First-principles data

Compound	Symmetry	Functional	Lowest Γ-point phonon frequency excluding acoustic modes (imaginary reported as negative) [cm⁻¹]
Ag2Cu3	R-3m	DFT-HSE06	49.24